compound & symmetry & system & functional & remark & result \\
\hline
wurtzite ZnO with Mg on 50% of the cation sites & - & (0001) film at -1% biaxial strain, one quasi-random Zn24Mg24O48 cell & r²SCAN+rVV10 & - & mean basal-plane Born effective charge of Zn (⊥ c) 1.96 e; Z*_33(Zn), mean, with axis 3 along c 2.03 e; mean basal-plane Born effective charge of Mg (⊥ c) 1.87 e; Z*_33(Mg), mean, with axis 3 along c 1.94 e; mean basal-plane Born effective charge of O (⊥ c) -1.92 e; Z*_33(O), mean, with axis 3 along c -1.98 e \\
gas-phase dissociation PHMe → PH + CH3 & - & - & ωB97M-V//ωB97X-D3(BJ) & not checked against measurements & BDE(0 K) 2.92 eV \\
hydroxylated m-HfO2(-111) with terminal and bridging OH coverages of 2.3 and 2.3 nm⁻² & - & N atom (in C6H16HfN2; bonded to 2 C and Hf, and to Hf of the surface) of the adsorbed product of the step O-H* + O-Hf(NEtMe)3* → (O)2Hf(NEtMe)2* + HNEtMe (earlier: Hf(NEtMe)4 binds at O-H and loses NEtMe as HNEtMe), adsorption density 0.76 nm⁻² & r²SCAN+rVV10 & the product may have lower forms & N-C bond length (min) 1.47 Å; largest bonded N–C distance 1.49 Å; d(N–Hf) 2.23 Å; r(N_ads–Hf_surf) 2.35 Å; height z (z = 0 at the top heavy atom of the adsorbate-free surface) 0.6 Å \\
Gd-doped wurtzite Al0.67Sc0.33N with Gd on 8.33% of cation sites & - & σ = 0, single SQS configuration, Al28Sc16Gd4N48 & LDA & not checked against measurements & cell parameter a 3.308 Å; c-axis length 4.960 Å \\
SiH2I2 on unpassivated amorphous InGaZnO4 & - & coverage 0.86 per nm², reacted: split into SiH2I (on O) and I (on Zn), 1 I-Si bond opened & ωB97M-V//r²SCAN+rVV10 & not checked against measurements; one small patch, and a learned potential made the glass; other products may be lower & adsorption energy with surface reaction, referenced to the gas-phase molecule (exothermic negative) -3.40 eV \\
bare Cu(111) & - & reaction RuO4 → RuO3* + O* at a full inhibitor layer of trichloro(propyl)silane (bound by Si(nPr)Cl3 → SiC3H7Cl2* + Cl*; 2.0 per nm²), less one molecule per cell,, 1.48 nm² cell, gas at 10 Pa & transition-state theory on r²SCAN+rVV10 & not checked against measurements; the inhibitors move aside, over an unknown barrier; the product can fall back, so it assumes a further step that takes 1 s; with estimated vibrations & log10(r_net / s⁻¹) per site at 150 °C, competing reactions neglected -6.2; log10(r_net / s⁻¹) per site at 250 °C, competing reactions neglected -4.9; log10(r_net / s⁻¹) per site at 350 °C, competing reactions neglected -4.0 \\
the gas-phase reaction CH3N(CH3)CHCHN(CH3)CH3 → 2 CH3N(CH)CH3 & - & - & a collision-limit estimate on ωB97M-V//PBE0-D3(BJ) with Lindemann falloff & not checked against measurements & log10 of an upper bound on the rate constant in s⁻¹ at 300 °C, in 100 Pa of N2 -12.4 \\
gaseous n-C3F7OCF=CF2 & - & name: perfluoro(propyl vinyl ether) & ωB97M-V//ωB97X-D3(BJ) & - & contribution of carbon 2p atomic orbitals to the molecular orbital that loses an electron on vertical ionization 56 %; contribution of fluorine 2p atomic orbitals to the molecular orbital that loses an electron on vertical ionization 29 %; contribution of oxygen 2p atomic orbitals to the molecular orbital that loses an electron on vertical ionization 6 %; proportion of the orbital losing an electron on vertical ionization that is not described by the free atoms' occupied shells 8 %; r.m.s. radius of the orbital that loses an electron on vertical ionisation 1.5 Å \\
Hf5CuSb3 & P6_3/mcm & crystal structure from r2SCAN & PBEsol + Boltzmann transport with a constant mean free path & the same calculation in r2SCAN missed its lab check; so anisotropic that a polycrystal's value can lie far from the mean & ordinary Hall coefficient R_0 at 295 K in a weak field parallel to a (negative for electron-like carriers) 3.71 ×10⁻¹⁰ m³/C; low-field ordinary Hall coefficient R_H at 295 K for B ∥ c -24.8 ×10⁻¹⁰ m³/C; ordinary ⟨R_H⟩ (295 K, B → 0, orientation average) -5.79 ×10⁻¹⁰ m³/C \\
loss of one Cl atom from adsorbed SiCl3OCH3 to the surface, forming SiCl2OCH3* and Cl*, on Si-terminated TaSi2(10-12) & - & - & rev-vdW-DF2 & not checked against measurements & reaction energy relative to isolated adsorbed species, without coadsorbate interactions -1.33 eV \\
4H-SiC & - & H_i–Ge_Si complex, 4H polytype, charge +1, Cs symmetry, local vibrational mode: the highest of 2, mainly a stretch of C-H & r²SCAN & - & deuterium isotopic shift Δν in the harmonic approximation (D substituted for the defect H) -724.7 cm^-1; ν(H)/ν(D) (harmonic, H → D at the defect) 1.359; ¹²C→¹³C isotope shift of the harmonic frequency for one C atom 1.11 Å from the defect's H -8.2 cm^-1 \\
rutile SnO2 & P4_2/mnm & H_i–V_Sn complex, charge -2, spin 1/2, about C1 symmetry, nucleus: H with 1 O at 0.98 Å, part of the defect, 3.44 Å from the atom with the most spin & HSE & - & ¹H isotropic hyperfine coupling constant -0.01 MHz; axial component b of the ¹H hyperfine tensor (with A∥ = a + 2b) 1.85 MHz; Voronoi atomic spin population ρ 0.000 electrons \\
amorphous Ta2O5 with 4.7 OH/nm² & - & reaction Ru(C6H6)(chd) → Ru(C6H6)* + chd (Ru(C6H6)(chd) = (benzene)(1,3-cyclohexadiene)ruthenium), cell footprint 1.27 nm² & rev-vdW-DF2//r²SCAN+rVV10 & r2SCAN+rVV10 missed its lab check on barriers; a lower path may exist; one patch of a glass that a learned potential made; the saddle may be that of another motion; the slab has a lower form & ΔE‡ (from the adsorbed state) 2.39 eV; transition-state energy relative to the separated reactants 1.32 eV \\
Σ3 (112)[1-10] symmetric tilt grain boundary in CsCl-type RhAl with interstitial H & - & A = 0.87 nm² per solute & r²SCAN & not checked against measurements & effect of solute on work of separation, per solute atom, Rice-Wang (positive = cohesion-enhancing, negative = embrittling), ground-state solute site on either fracture surface -0.78 eV; ΔW_sep per unit area with the solute on its preferred fracture surface, at the most stable site -0.14 J/m2; E(solute at its most stable site on either fracture surface) − E(solute on an interstitial site in bulk RhAl) -1.80 eV \\
an isolated pair of neutral Zn and Bi atoms & - & lowest electronic state found, spin-unrestricted & scalar-relativistic LDA & unlike r2SCAN's & net number of unpaired electrons at 2.4 Å 1 \\
N on O's site in amorphous In-Zn oxide (In:Zn = 2:1) & - & mean over sites & HSE & a learned potential made the glass; not checked against measurements, and a related check on crystals missed; the sites that gave a value needn't be typical & reaction energy E_r for occupying the vacant O site from ½N2 (charge state going from 0 to -1, electron chemical potential at the CBM, negative if downhill) 1.32 eV \\